{"compound": "bare tungsten(110)", "system": "dimethylbis(methylcyclopentadienyl)hafnium adsorbed on a full inhibitor layer of bis(dimethylamino)dimethylsilane (bound by SiMe2(NMe2)2 → SiC4H12N* + C2H6N*; 1.3 per nm²), 1.48 nm² supercell, gas pressure 10 Pa", "method": "transition-state theory on r2SCAN+rVV10", "remark": "not checked against measurements; with estimated vibrations", "log10 of the equilibrium fractional coverage by the intact molecule at 250 °C, ignoring reactions": -8.7}
{"compound": "bare copper(111)", "system": "tricarbonyl(trimethylenemethane)ruthenium adsorbed on a full inhibitor layer of HCOOH (bound by HCOOH → CHO2* + ½ H2; 6.7 per nm²), less one molecule per cell,, 1.48 nm² surface unit cell", "method": "r2SCAN+rVV10", "remark": "not checked against measurements", "molecular ΔE_ads (negative for binding) [eV]": -0.79}
{"compound": "(2×1) oxygen-covered Mo(110) surface (½ ML in threefold sites)", "system": "bis(ethylcyclopentadienyl)ruthenium adsorbed, 1.12 nm² surface unit cell", "method": "r2SCAN+rVV10", "remark": "not checked against measurements", "molecular ΔE_ads (negative for binding) [eV]": -1.14}
{"compound": "a-SiO₂ with an OH site density of 4.1 sites/nm²", "system": "reaction [C8H17O3P]H* + Hf(NMe2)4 → [C8H17O3P]Hf(NMe2)3* + HNMe2 (Hf(NMe2)4 = tetrakis(dimethylamido)hafnium) at a full inhibitor layer of octylphosphonic acid (bound by OctPO3H2 + OH* → PC8H18O3* + H2O; 4.1 per nm²), 1.45 nm² supercell, gas pressure 10 Pa", "method": "transition-state theory on rev-vdW-DF2//r2SCAN+rVV10", "remark": "not checked against measurements; a product has no bond to the surface, and might desorb; one patch of a glass that a learned potential made; the slab has a lower form; with estimated vibrations", "log10 of the reverse rate constant in s⁻¹ at 250 °C": 12.2}
{"compound": "amorphous Si₂N₂O (1.7 NH₂/nm², 3.4 OH/nm², 3.4 NH/nm²)", "system": "reaction N-H* + Ru(EtCp)2 → N-Ru(EtCp)* + EtCpH (Ru(EtCp)2 = bis(ethylcyclopentadienyl)ruthenium) at a full inhibitor layer of (dimethylamino)trimethylsilane (bound by SiMe3(NMe2) + H* → SiC3H9* + C2H7N; 2.5 per nm²), less one molecule per cell,, 1.18 nm² surface unit cell", "method": "r2SCAN+rVV10", "remark": "one patch of a glass that a learned potential made; the slab has a lower form", "TS bond length of the reacting H–C pair [Å]": 1.29, "TS bond length of the reacting Ru–N pair [Å]": 2.12, "TS bond length of the reacting N–H pair [Å]": 1.41, "d(Ru–C)_TS, shortest of 5 reacting pairs [Å]": 2.14, "TS Ru–C distance (reacting, longest of 5) [Å]": 3.15}
{"compound": "bare Ru(0001)", "system": "reaction Hf(NMe2)4 → C8H23HfN4* + H* (by C-H scission; Hf(NMe2)4 = tetrakis(dimethylamido)hafnium) at a full inhibitor layer of octylphosphonic acid (bound by OctPO3H2 → PC8H18O3* + ½ H2; 5.7 per nm²), 1.57 nm² cell", "method": "optB88-vdW//r2SCAN+rVV10", "remark": "not checked against measurements; a structure isn't fully relaxed; a surface atom is drawn up, over an unknown barrier; from a constrained structure, not a true saddle", "apparent barrier (transition state vs. separated reactants) [eV]": 8.81, "transition-state energy relative to the adsorbed state [eV]": 9.62, "shift of the transition-state energy by the inhibitor, inhibited less uninhibited surface, each at its best site [eV]": 11.54}
{"compound": "OH-terminated monoclinic HfO₂(1̄11) (2.3 terminal and 2.3 bridging OH nm⁻²)", "system": "reaction O-H* + MoF6 → O-MoF5* + HF (with that O pulled off the surface), 1.31 nm² surface unit cell", "method": "ωB97M-V//r2SCAN+rVV10", "remark": "r2SCAN+rVV10 missed its lab check on barriers; a lower path may exist; includes a rearrangement of the surface; the adsorbed and transition states count from slightly different forms of the surface; the adsorbed molecule has a nearly broken bond", "transition-state energy relative to the adsorbed state [eV]": 0.73}
{"compound": "TiN(100) (clean surface)", "system": "reaction MoCl5 → MoCl4* + Cl* at a full inhibitor layer of iodoethane (bound by EtI → C2H5* + I*; 1.7 per nm²), less one molecule per cell,, 1.78 nm² surface unit cell", "method": "r2SCAN+rVV10", "remark": "not checked against measurements; its electronic state is in doubt; the inhibitors move aside, over an unknown barrier", "ΔEr for forming the adsorbed products from the non-interacting reactants [eV]": -6.37}
{"compound": "bare (001) face of TiSi₂ in the C54 structure (Strukturbericht notation)", "system": "reaction Hf(MeCp)2Me2 → Hf(MeCp)2Me* + Me* (Hf(MeCp)2Me2 = dimethylbis(methylcyclopentadienyl)hafnium), 1.57 nm² supercell, gas pressure 10 Pa", "method": "transition-state theory on optB88-vdW//r2SCAN+rVV10", "remark": "r2SCAN+rVV10 missed its lab check on sticking probabilities; includes a rearrangement of the surface; its electronic state is in doubt; other bonds change too; the product can fall back, so it assumes a further step that takes 1 s; the saddle may be that of another motion; the slab has a lower form", "log10 of the site-normalized net reaction rate in s⁻¹ at 150 °C, with competing channels neglected": 2.0, "log10 of the site-normalized net reaction rate in s⁻¹ at 250 °C, with competing channels neglected": 1.4, "log10 of the site-normalized net reaction rate in s⁻¹ at 350 °C, with competing channels neglected": 0.2, "log10 of the site-normalized net reaction rate in s⁻¹ at 450 °C, with competing channels neglected": -1.8}
{"compound": "a-Al₂O₃ with an OH site density of 7.2 sites/nm²", "system": "reaction O-H* + MoF6 → O-MoF5* + HF at a full inhibitor layer of butylphosphonic acid (bound by BuPO3H2 + OH* → PC4H10O3* + H2O; 5.4 per nm²), less one molecule per cell,, 1.11 nm² surface unit cell", "method": "HSE06-D3(BJ)//r2SCAN+rVV10", "remark": "not checked against measurements; one patch of a glass that a learned potential made; the reference layer relaxed to a lower form; the slab has a lower form", "shift of the transition-state energy by the inhibitor, inhibited less uninhibited surface, each at its best site [eV]": 1.01}
{"compound": "bare Pt(111)", "system": "reaction Ru(EtCp)(NC4H4) → C11H12NRu* + H* (by C-H scission; Ru(EtCp)(NC4H4) = (ethylcyclopentadienyl)(pyrrolyl)ruthenium), 1.07 nm² cell", "method": "RPBE//r2SCAN+rVV10", "remark": "not checked against measurements; its electronic state is in doubt", "energy of the adsorbed products relative to the separated reactants, with surface annealing [eV]": 0.19}
{"compound": "amorphous Ta2O5 with 4.7 OH per nm², carrying the product of O-H* + Mo(NtBu)2(NMe2)2 → O-Mo(NtBu)2(NMe2)* + HNMe2", "system": "reaction Mo(NtBu)2(NMe2)* + H2 → MoH(NtBu)(NHtBu)(NMe2)*, 1.27 nm² cell", "method": "HSE06-D3(BJ)//r2SCAN+rVV10", "remark": "not checked against measurements; one patch of a glass that a learned potential made; the reference surface relaxed to a lower form; the slab has a lower form", "transition-state energy relative to the adsorbed state [eV]": 1.48, "apparent barrier (transition state vs. separated reactants) [eV]": 1.40, "ΔEr for forming the adsorbed products from the non-interacting reactants [eV]": -0.19}
{"compound": "bare cubic TaN(100), distorted", "system": "reaction Mo(cht)(CO)3 → Mo(cht)(CO)2* + CO* (Mo(cht)(CO)3 = tricarbonyl(cycloheptatriene)molybdenum), 1.54 nm² cell, gas at 10 Pa", "method": "transition-state theory on r2SCAN+rVV10", "remark": "this method missed its lab check on sticking probabilities; a structure isn't fully relaxed; its electronic state is in doubt; the adsorbed molecule has a nearly broken bond; the ideal slab's distortion is peculiar to this cell; with estimated vibrations", "log10 of the pre-exponential factor for the reaction from the adsorbed state in s⁻¹ at 250 °C": 13.4, "log10 k_fwd (k_fwd in s⁻¹, adsorbed reactant) at 250 °C": -2.3}
{"compound": "a-Si₃N₄ with 4.3 F/nm² and 4.3 NH/nm²", "system": "reaction N-H* + Ru(PhEt)(Et-chd) → N-Ru(Et-chd)(PhEt·H)* (Ru(PhEt)(Et-chd) = (1-ethyl-1,4-cyclohexadiene)(ethylbenzene)ruthenium), 1.16 nm² supercell, gas pressure 10 Pa", "method": "transition-state theory on rev-vdW-DF2//r2SCAN+rVV10", "remark": "this method missed its lab check on sticking probabilities; a higher saddle may lie on the way; a lower path may exist; crowded by its periodic images; its edge-sharing tetrahedra may be unusually reactive; one patch of a glass that a learned potential made; the product can fall back, so it assumes a further step that takes 1 s; the slab has a lower form; with estimated vibrations", "log10 of the site-normalized net reaction rate in s⁻¹ at 150 °C, with competing channels neglected": -17.9, "log10 of the site-normalized net reaction rate in s⁻¹ at 250 °C, with competing channels neglected": -17.4, "log10 of the site-normalized net reaction rate in s⁻¹ at 350 °C, with competing channels neglected": -17.1, "log10 of the site-normalized net reaction rate in s⁻¹ at 450 °C, with competing channels neglected": -16.9}